Simulation summary

compound; symmetry; case; method; remark; result
Ag; No. 225; freestanding 0.71-nm-thick (111)-oriented thin film, 3 monolayers; PBEsol on rescaled r2SCAN geometries; not checked against measurements; "per-atom excess energy E_exc vs. bulk (0 K) 0.298 eV per atom; excess energy per unit nominal surface area at 0 K 1.01 J/m^2"
NiAl; Pm-3m; free-standing 2.14 nm diameter [100] nanowire, 88 atoms per repeat, as Al44Ni44; PBEsol on rescaled r2SCAN geometries; not checked against measurements; "per-atom excess energy E_exc vs. bulk (0 K) 0.309 eV per atom; excess energy per unit nominal surface area at 0 K 2.26 J/m^2"
AlRh; No. 221; free-standing [100] nanowire (d = 1.46 nm), modeled as a periodic Al19Rh19 cell of 38 atoms; RPBE on rescaled r2SCAN geometries; not checked against measurements; "per-atom excess energy E_exc vs. bulk (0 K) 0.458 eV per atom; excess energy per unit nominal surface area at 0 K 1.98 J/m^2"
MoP; No. 187; freestanding 3.02-nm-thick (0001)-oriented thin film, 19-layer slab, Mo-terminated on both sides; DFT-r2SCAN; not checked against measurements; "excess energy with respect to bulk at 0 K with metallic molybdenum as the reference for surplus atoms 0.198 eV per atom; E_excess/A_nominal at 0 K (surplus atoms vs. metallic Mo) 3.33 J/m^2"
TiSi2; No. 70; free-standing [001] nanowire (d = 0.56 nm), crystal axes a, b, c in increasing length, each repeating unit containing 15 atoms as Ti5Si10; PBEsol on rescaled r2SCAN geometries; "not checked against measurements; partly reconstructed from the ideal cut"; "per-atom excess energy E_exc vs. bulk (0 K) 1.203 eV per atom; excess energy per unit nominal surface area at 0 K 1.95 J/m^2"
Co; No. 225; free-standing [100] nanowire (d = 0.48 nm), periodic cell containing 6 atoms; r2SCAN on rescaled PBEsol geometries; not checked against measurements; "per-atom excess energy E_exc vs. bulk (0 K) 1.596 eV per atom; excess energy per unit nominal surface area at 0 K 2.86 J/m^2"
Al2Cu; No. 140; freestanding 0.71-nm-thick (110)-oriented thin film, 7 atomic layers, Al termination top and bottom, bulk-truncated d12(Al–Cu) = 0.77 Å; DFT-r2SCAN; not checked against measurements; "excess energy with respect to bulk at 0 K with metallic copper as the reference for surplus atoms 0.252 eV per atom; E_excess/A_nominal at 0 K (surplus atoms vs. metallic Cu) 0.99 J/m^2"
AlCo; No. 221; free-standing [100] nanowire (d = 1.27 nm), modeled as a periodic Al16Co16 cell of 32 atoms; r2SCAN on rescaled PBEsol geometries; not checked against measurements; "per-atom excess energy E_exc vs. bulk (0 K) 0.574 eV per atom; excess energy per unit nominal surface area at 0 K 2.61 J/m^2"
AlRu; No. 221; freestanding 0.21-nm-thick (110)-oriented thin film, 1 monolayer; RPBE on rescaled r2SCAN geometries; not checked against measurements; "per-atom excess energy E_exc vs. bulk (0 K) 1.636 eV per atom; excess energy per unit nominal surface area at 0 K 2.03 J/m^2"
VSi2; No. 180; free-standing [2-1-10] nanowire (d = 0.79 nm), modeled as a periodic V6Si12 cell of 18 atoms; RPBE on rescaled r2SCAN geometries; "not checked against measurements; partly reconstructed from the ideal cut"; "per-atom excess energy E_exc vs. bulk (0 K) 0.768 eV per atom; excess energy per unit nominal surface area at 0 K 1.91 J/m^2"
Mo; Im-3m; free-standing 1.27 nm diameter [110] nanowire, 36 atoms per repeat; RPBE on rescaled r2SCAN geometries; not checked against measurements; "per-atom excess energy E_exc vs. bulk (0 K) 0.888 eV per atom; excess energy per unit nominal surface area at 0 K 2.84 J/m^2"
Ir; Fm-3m; free-standing 1.11 nm thick (111) film, 5 atomic layers; RPBE on rescaled r2SCAN geometries; not checked against measurements; "per-atom excess energy E_exc vs. bulk (0 K) 0.340 eV per atom; excess energy per unit nominal surface area at 0 K 2.08 J/m^2"